DFT results

Within r2SCAN+rVV10 with the gap of HSE06, with independent particles, Cu1 N3 Si2 (Cmc21) is found to have a maximum principal long-wavelength index of refraction of 2.17 and a single-oscillator energy E0 of 9.3 eV.

Ge1 Sc1 Te3 (R-3) (carriers: electrons) was studied in HSE06 with spin-orbit coupling where it matters, over all directions, where its electron band mass equals 0.65 mₑ.

Within r2SCAN+rVV10, Cd3BeSe4 (P-43m) is found to have a lattice thermal conductivity κa at 300 K from r2SCAN BTE calculations of 5.17 W/(m·K), a lattice thermal conductivity along the b axis at 300 K (BTE, r2SCAN) of 5.17 W/(m·K), a c-axis κ_lat at 300 K from first-principles Boltzmann transport (r²SCAN) of 5.17 W/(m·K), a κ-weighted median phonon MFP (r2SCAN, BTE, 300 K) of 68.9 nm, an isotopically pure average lattice thermal conductivity at 300 K (r2SCAN, BTE) of 5.31 W/(m·K) and a r2SCAN BTE 4ph share of heat-carrying phonon scattering at T = 300 K of 20.4 %.

Within r2SCAN, BaCdO2 (Pnma) (temperature: 300) is found to have a largest principal value of the r2SCAN BTE lattice thermal conductivity tensor at 300 K of 4.01 W/(m·K), an isotopically pure average lattice thermal conductivity at 300 K (r2SCAN, BTE) of 3.64 W/(m·K), a r2SCAN BTE 4ph share of heat-carrying phonon scattering at T = 300 K of 6.9 %, a κ-weighted median phonon MFP (r2SCAN, BTE, 300 K) of 20.7 nm, a lattice thermal conductivity κa at 300 K from r2SCAN BTE calculations of 3.42 W/(m·K) and a lattice thermal conductivity along the b axis at 300 K (BTE, r2SCAN) of 4.01 W/(m·K).

PbBi4Ta2O11Te (Pmc21) was studied in r2SCAN, where its cell volume per atom equals 15.7 Å^3/atom.

Within HSE06, IrBe4Al (F-43m) is found to have a minimum vertical separation between the two lowest conduction bands near the CBM (HSE06, up to 5 eV) of 2.84 eV.

ordered AgInTe0.5S1.5 (C2) was studied in r2SCAN+rVV10, where its magnetization M equals 0.00 μ_B/atom.

In experiments on AlN (P63mc), the thermal conductivity is 250 W/(m K) (ceramic). Within r2SCAN, rock-salt aluminium nitride (temperature: 300, grain: 20) is found to have a largest principal value of the r2SCAN BTE lattice thermal conductivity tensor at 300 K of 75.25 W/(m·K), an isotopically pure average lattice thermal conductivity at 300 K (r2SCAN, BTE) of 75.29 W/(m·K), a r2SCAN BTE 4ph share of heat-carrying phonon scattering at T = 300 K of 5.7 %, a κ-weighted median phonon MFP (r2SCAN, BTE, 300 K) of 66.5 nm, a lattice thermal conductivity κa at 300 K from r2SCAN BTE calculations of 75.25 W/(m·K) and a lattice thermal conductivity along the b axis at 300 K (BTE, r2SCAN) of 75.25 W/(m·K).

Au1 Cu1 Ga2 Te4 (Pc) (temperature: 900, bands: hse06, carriers: holes, doping: 19) was studied in AMSET without the carriers' screening of phonons (r2SCAN's bands fitted to HSE06's, with spin-orbit coupling), where its p-type Seebeck coefficient S (10¹⁹ cm⁻³, 900 K, AMSET) equals 399 μV/K, its peak thermoelectric power factor (PF) for holes calculated with AMSET at 900 K equals 26.4 μW/(cm K²), its (S²σ)_max for hole doping along the highest-PF axis (AMSET, T = 900 K) equals 29.0 μW/(cm K²), its ratio of the maximum p-type power factor along the best axis to the worst-axis power factor at the same carrier concentration (AMSET, 900 K) equals 1.2 and its peak p-type ZT at 900 K with an assumed lattice thermal conductivity equals 1.25.

Within r2SCAN, the (001) surface of RbZn2Sb2 (I4/mmm) is found to have a workfunction of 1.49 eV.

Within r2SCAN+rVV10, the (100) surface of Cs2NdIO6 (Fm-3m) is found to have a surface energy σ of 0.91 J/m^2.

Within r2SCAN, C1 Lu1 (Fm-3m) (wavelength: 633, thickness: 10) is found to have a difference in reflectivity between polarization directions at a wavelength of 633 nm of 0 points.

the Ag1 Ga1 Te4 Zn2 (102) surface (I-42m) was studied in r2SCAN+rVV10, where its surface energy σ equals 0.43 J/m^2.

Within rev-vdW-DF2, La1 S1 Sb1 Th1 (R3m) is found to have a ρ of 7.69 g/cm^3, an energy relative to the most stable decomposition products of 49 meV/atom and an electronic DOS g(EF) of 0.36 per eV per atom.

Within G0W0@r2SCAN (with r2SCAN's spin-orbit coupling added), Li2Cd3GeTe3SeS2 (P1) is found to have a smallest direct bandgap in single-shot GW (G₀W₀) with spin–orbit effects of 2.11 eV and a theoretical Eg,dir − Eg (G0W0+SOC) of 0.00 eV.

Within r2SCAN+rVV10, bismuth pyrotitanate (Ima2) is found to have an E_form of -2.48 eV atom⁻¹.

Within r2SCANh, ordered PbZr0.5Ti0.5O3 (R3m) is found to have a theoretical band gap of 3.75 eV.

Within r2SCAN, S2 Tm3 (R-3m) (remark: 4f moments left out) is found to have a magnetization M of 0.16 μ_B/atom.

Within r2SCAN, at 300 K with vibrations, B6 Ru1 Y2 (Pbam) is found to have a mean atomic volume at T = 300 K (r²SCAN, lattice vibrations included) of 10.82 Å^3/atom.

B15 H2 La2 Sr1 (I4/mmm) was studied in r2SCAN, from the optical spectrum, where its free-carrier plasma frequency ωp equals 3.90 eV.

Ba2 In1 K1 Te3 (R3m) was studied in r2SCAN+rVV10, where its ρ equals 4.60 g/cm^3, its energy relative to the most stable decomposition products equals 113 meV/atom and its cohesive energy per atom equals 3.67 eV atom⁻¹.

Within HSE06, Au1 B1 Se2 (Pna21) is found to have an E_form of 0.01 eV atom⁻¹.

Within r2SCAN+rVV10, B6 O11 Sr2 (P2/c) is found to have an E_form of -2.77 eV atom⁻¹.

ordered In0.125Ga0.875N (P3m1) (carriers: holes, per-atom: 0.05) was studied in r2SCAN, where its superconducting critical temperature Tc at a hole concentration of 0.05 per atom in r2SCAN equals 0.2 K, its Tc (anisotropic, r2SCAN, 0.05 holes/atom) equals 3.4 K, its r2SCAN electron-phonon coupling constant λ at a doping of 0.05 holes per atom equals 0.31 and its logarithmic average frequency of the Eliashberg function α²F(ω) from r2SCAN with 0.05 doped holes per atom equals 25.2 meV.

When AgI (phase not stated) is measured, the electron mass is 0.53 m_e (weighted average over directions). tetragonal AgI (P4/nmm) was studied in r2SCAN+rVV10, where its electron DOS mass equals 0.24 mₑ, its hole density-of-states effective mass equals 1.46 mₑ, its closest approach in energy of the next band to the lowest conduction band in the vicinity of the CBM equals 2.58 eV, its smallest principal value of the conduction-band effective mass tensor equals 0.24 mₑ, its maximum directional electron effective mass equals 0.27 mₑ and its absolute CBM offset between spin channels equals 0.00 eV.

Within r2SCAN+rVV10, the Nd1 O3 Tl1 (01-12) surface (R-3) is found to have a surface energy σ of 1.07 J/m^2.

Within r2SCAN+U, Mo1 O6 Pb2 Zn1 (R3) is found to have a magnetization M of 0.00 μ_B/atom.

Within r2SCAN, Li1 N4 Ti4 (I4/m) is found to have a cell volume per atom of 10.5 Å^3/atom.

ordered RbBr0.5Cl2.5 (Pmc21) was studied in r2SCAN+rVV10, where its maximum M2 (longitudinal acoustic mode) equals 108.26 10⁻¹⁵ s³/kg, its Brillouin figure (n⁷p²/ρv)_max equals 1626.3 10⁻⁹ m² s/kg, its pressure coefficient of the mean refractive index equals 48.47 10⁻³ per GPa and its maximum stress-optic constant C equals 98.5 per TPa.

nitrosyl fluoroborate (Pnma) was studied in HSE06+D3, where its magnetization M equals 0.00 μ_B/atom.

Li4Al2Ti5Nb4O25 (P1) (no spin) was studied in r2SCAN, where its ρ equals 3.90 g/cm^3 and its cohesive energy per atom equals 6.32 eV atom⁻¹.

Within r2SCAN, Hf2(CN2)F6 (P4/mbm) is found to have a magnetization M of 0.00 μ_B/atom.